crystal, space group, method, remark, result
Fe3N, C2221, r2SCAN, has imaginary modes, wavenumber of the most imaginary phonon mode -28 1/cm; frequency of the highest phonon mode 564 1/cm
MnCl2·H2O, Pnma, r2SCAN+U+rVV10, has imaginary modes, wavenumber of the most imaginary phonon mode -31 1/cm; frequency of the highest phonon mode 3673 1/cm; highest Γ-point LO phonon wavenumber 3673 1/cm
SbTeSe3, P21/m, r2SCAN+rVV10, has imaginary modes, wavenumber of the most imaginary phonon mode -41 1/cm; frequency of the highest phonon mode 266 1/cm
AgGa(SO4)2, "C2/m, No. 12", r2SCAN, has imaginary modes, wavenumber of the most imaginary phonon mode -24 1/cm; frequency of the highest phonon mode 1293 1/cm; highest Γ-point LO phonon wavenumber 1293 1/cm